First-principles data

1. Cu3In2GaSe6 [C2], V on Cu's site: the study of a defect (r2SCAN, against HSE06's band edges) E_form (mid-gap Fermi level, growth conditions favoring the defect) 1.13 eV
2. rhombohedral AuK2Zn [R3m, #160]: rev-vdW-DF2 cell volume per atom 37.7 A^3/atom
3. monoclinic InLa12O48Y11 [Cm, #8]: DFT-r2SCAN bulk modulus B 141 GPa
4. hexagonal CoIn8 [P-62m, #189]: DFT-r2SCAN (remark: the magnetic order is undecided) net spin moment 0.00 μB/atom
5. Pb2Y2O7 [Fd-3m], (211) surface: HSE06, as a correction to r2SCAN+rVV10 (remark: a learned potential puts a cut that couldn't be used 0.29 J/m² lower) HSE06 depth of the valence band maximum below the vacuum level 6.40 eV, EA (HSE06, most stable surface) 4.05 eV
6. Sr2GeO4 [I4/mmm]: DFT-r2SCAN modulus of elasticity in shear 81 GPa, Young's modulus (Y) 201 GPa
7. tetragonal S32Si15Zr [I-4, #82]: B3LYP calculated band gap 3.72 eV
8. rhombohedral SbSiTe3 [R-3, #148]: the study of doping limits (r2SCAN+rVV10, against HSE06's band edges) p-type doping limit above the VBM -0.54 eV
9. monoclinic CrPSe4 [C2/m, #12]: r2SCAN+rVV10 mass density 4.70 g/cc, energy relative to competing phases -40 meV atom⁻¹, E_coh 3.44 eV/atom
10. orthorhombic Ge2N3Na [Cmc21, #36]: r2SCAN+rVV10 cell volume per atom 12.1 A^3/atom
11. triclinic BaMg8S24Zn15(11-1) surface [P1, #1]: DFT-r2SCAN γ_surf 0.45 J m⁻²
12. monoclinic neodymium orthoantimonate [P21/c, #14]: DFT-r2SCAN (remark: 4f levels left out) calculated band gap 3.08 eV
13. hexagonal Al3CTa5 [P63/mcm, #193]: DFT (LDA) modulus of elasticity in shear 133 GPa, Young's modulus (Y) 328 GPa
14. tetragonal FeGa8Zr2 [P4/mmm, #123]: DFT-r2SCAN mass density 7.30 g/cc, energy relative to competing phases 19 meV atom⁻¹, E_coh 3.91 eV/atom, density of states at the Fermi energy 0.46 per eV per atom
15. LaGaSe2 [Cmcm]: HSE06+D3 formation energy from the elements -1.56 eV/atom
16. orthorhombic lead(II) titanate(102) surface [Amm2, #38]: r2SCAN+rVV10 γ_surf 1.21 J m⁻²
17. W17O47 [P2/m]: r2SCAN+U+rVV10 modulus of elasticity in shear 87 GPa, Young's modulus (Y) 224 GPa
18. monoclinic dipotassium trimolybdate(310) surface [C2/c, #15]: DFT-r2SCAN γ_surf 0.30 J m⁻²
19. BaV8O21 [P-1], Ru on V's site: the study of a defect (r2SCAN, along one configuration coordinate) defect emission linewidth (FWHM) at room temperature 0.55 eV, HR factor of the defect 8.3
20. cubic MoReTa2(110) surface [Fm-3m, #225]: the study of adsorption in HSE06+D4 (starting from r2SCAN's structures) H* adsorption energy ΔE_ads (hybrid DFT, HSE06+D4) -1.25 eV
21. orthorhombic CuNa2Se4Ta [Fddd, #70]: a fit to the RPA's screening (on r2SCAN's bands) inverse screening length μ 1.14 Å⁻¹
22. trigonal Ga2Mg2Se5 [P-3m1, #164]: r2SCAN+rVV10 net spin moment 0.00 μB/atom
23. monoclinic C3N4Zr8 [C2/m, #12], Pb in dilute solid solution: DFT-PBEsol E_sol(Pb) 5.35 eV, solution energy of Pb at the solubility limit 5.83 eV, misfit volume of Pb 7.2 Å³
24. hexagonal CCdV2 [P63/mmc, #194]: DFT-r2SCAN (remark: the magnetic order is undecided) net spin moment 0.05 μB/atom
25. orthorhombic lanthanum titanium trioxide(121) surface [Pnma, #62]: r2SCAN+rVV10 γ_surf 1.44 J m⁻²
26. orthorhombic Ag3Au4 [Immm, #71]: DFT-r2SCAN cell volume per atom 17.4 A^3/atom
27. TaPd9Ga2 [P4/mmm]: DFT-r2SCAN cell volume per atom 14.9 A^3/atom
28. Zn4SeS3 [P-43m]: DD-r2SCANH with spin-orbit coupling DD-r2SCANH minimum direct gap minus fundamental gap 0.00 eV
29. rhombohedral In2SnTe [R3m, #160]: r2SCAN+rVV10 bulk modulus B 37 GPa
30. tetragonal GeIn2Te [I-42d, #122], compare: mixture: RPBE V_RPBE 35.52 A^3/atom, RPBE enthalpy of formation ΔH_f at 0 K -0.175 eV/atom
31. orthorhombic Ge4Hf5 [Pnma, #62], O_i defect: DFT-r2SCAN binding energy E_b of one inserted O atom 3.18 eV, partial atomic volume of a single added O atom 7.4 Å³, change in the cell's net magnetic moment due to a single oxygen interstitial 0.00 μB
32. cubic Al24In7P32Sc [P-43m, #215]: r2SCANh net spin moment 0.00 μB/atom